clean RuAl(110) slab, W atom (bonded to O and 4 Cl, and to 2 Ru of the surface) of intact adsorbed WOCl4, areal coverage of 1.00 per square nanometer | r2SCAN ΔSCF on r2SCAN+rVV10 geometries (remark: not checked against measurements; at best metastable, as a reacted form is lower; less sure for a transition metal in a compound) | core-level W 4f7/2 binding-energy shift (relative to W bonded to O and 4 Cl in gaseous WOCl4, after adding the adsorbate-free surface's work function): -5.22 eV | initial-state part of the W 4f7/2 shift (relative to W bonded to O and 4 Cl in gaseous WOCl4, after adding the adsorbate-free surface's work function): -1.83 eV | final-state (screening) part of the W 4f7/2 shift (relative to W bonded to O and 4 Cl in gaseous WOCl4, after adding the adsorbate-free surface's work function): -3.39 eV
pristine C54 TiSi$_2$(001), W atom (in F4W; bonded to 4 F, and to 2 Si of the surface) of reacted WF6 (split into F4W (on Si and Ti), F (on Si and Ti) and F (on Ti)), areal coverage of 0.64 per square nanometer | r2SCAN ΔSCF on r2SCAN+rVV10 geometries (remark: not checked against measurements; the thin slab distorts; the surface is metastable, as it has a lower form; other products may be lower; less sure for a transition metal in a compound) | core-level W 4f7/2 binding-energy shift (relative to W bonded to 6 F in gaseous WF6, after adding the adsorbate-free surface's work function): -9.24 eV | initial-state part of the W 4f7/2 shift (relative to W bonded to 6 F in gaseous WF6, after adding the adsorbate-free surface's work function): -4.69 eV | final-state (screening) part of the W 4f7/2 shift (relative to W bonded to 6 F in gaseous WF6, after adding the adsorbate-free surface's work function): -4.55 eV
β-Si$_3$N$_4$(0001) (6.0 NH$_2$/nm², 6.0 NH/nm²), W atom (in Cl4W; bonded to 4 Cl, and to N of the surface) of the adsorbed product of the step N-H* + WCl5 → N-WCl4* + HCl, areal coverage of 0.67 per square nanometer | PBEsol ΔSCF on r2SCAN+rVV10 geometries (remark: not checked against measurements; the product may have lower forms; about the mean of a spin-split line; less sure for a transition metal in a compound) | core-level W 4f7/2 binding-energy shift (relative to W bonded to 6 F in gaseous WF6): -8.16 eV
(2×2)-O_hcp/Ru(0001) at θ_O = 0.25, W atom (in Cl3OW; bonded to O and 3 Cl, and to O and Ru of the surface) of reacted WOCl4 (split into Cl3OW (on O and Ru) and Cl (on Ru)), areal coverage of 0.99 per square nanometer | PBEsol ΔSCF on r2SCAN+rVV10 geometries (remark: not checked against measurements; other products may be lower; less sure for a transition metal in a compound) | core-level W 4f7/2 binding-energy shift (relative to W bonded to O and 4 Cl in gaseous WOCl4, after adding the adsorbate-free surface's work function): -4.43 eV